Computed values

## Be4Ge5As6Po [F-43m]
r2SCAN meta-GGA results
net magnetic moment: 0.0 μB per atom

## monoclinic HfGa2O5 [Cc, monoclinic]
r2SCAN meta-GGA results
net magnetic moment: 0.0 μB per atom

## VO2 [I4/m]
r2SCAN+U results
net magnetic moment: 0.0 μB per atom

## monoclinic AlPO4 [Cc, monoclinic]
r2SCAN meta-GGA results
net magnetic moment: 0.0 μB per atom

## Ge2WO5 [P21]
r2SCAN meta-GGA results
net magnetic moment: 0.0 μB per atom

## tetragonal Ag3Ru2As5 [I4/mmm, tetragonal]
r2SCAN+rVV10 results
net magnetic moment: 0.0 μB per atom

## trigonal Co2MnW [P3m1, trigonal]
r2SCAN meta-GGA results
net magnetic moment: 0.0 μB per atom

## monoclinic BiGa2SrAs [P2_1/m, monoclinic]
r2SCAN+rVV10 results
net magnetic moment: 0.0 μB per atom